Computed values

Task: estimate the r²SCAN result for substitutional chromium in BC8 silicon (substitution level 1/64).
Answer: ΔE_sub 1.47 eV

Q: What does r2SCAN+SOC give for Ca substituting for Y in Mg3Y2Cu (R-3m) (1 in 8)?
A: The ΔE_sub is 0.15 eV.

Task: estimate the r²SCAN result for iron on the manganese site in Ca1 F6 Mn1 (Fm-3m) (substitution level 1/4).
Answer: ΔE_sub 2.86 eV

Task: estimate the PBEsol result for sulfur on the oxygen site (next to 1 Ti) in potassium dititanate (C2/m) (substitution level 1/20).
Answer: ΔE_sub 2.54 eV